First-principles data

At the DD-PBE0 on HSE06 geometries level, Si on Hf's site next to Ta on Hf's site in HfO2 (Pca21) (charge -2, spin 1/2, about C1 symmetry, nucleus: Ta with 7 O at 1.99 to 2.34 Å, part of the defect and with the most spin) (remark: transition-metal guests' couplings missed their lab check; much of the isotropic part may be the PAW potential's error; the PAW potential made test molecules' isotropic parts too large; the electron may be partly the host's own; the orbital term is left out, and may be large; the isotropic part lacks core polarization) shows an isotropic hyperfine coupling constant of ¹⁸¹Ta of -554 MHz.
According to HSE06, a Ta–Al defect pair (Ta_{Zr}–Al_{Zr}) in monoclinic zirconium(IV) oxide (P21/c) (charge -1, spin 1/2, about C1 symmetry, nucleus: Ta with 7 O at 2.02 to 2.23 Å, part of the defect and with the most spin) (remark: transition-metal guests' couplings missed their lab check; much of the isotropic part may be the PAW potential's error; the PAW potential made test molecules' isotropic parts too large; the orbital term is left out, and may be large; the isotropic part lacks core polarization; in a test radical the isotropic part was over 25% off the all-electron value) has an isotropic hyperfine coupling constant of ¹⁸¹Ta of -400 MHz.
According to PBEsol on HSE06 geometries, Sc on Hf's site next to Ta on Hf's site in HfZrO4 (Pc) (polar orthorhombic phase, Hf and Zr in alternate (001) planes, charge -1, spin 1/2, about C1 symmetry, nucleus: Ta with 7 O at 2.04 to 2.28 Å, part of the defect and with the most spin) (remark: transition-metal guests' couplings missed their lab check; much of the isotropic part may be the PAW potential's error; the PAW potential made test molecules' isotropic parts too large; the orbital term is left out, and may be large; the isotropic part lacks core polarization) has an isotropic hyperfine coupling constant of ¹⁸¹Ta of -244 MHz.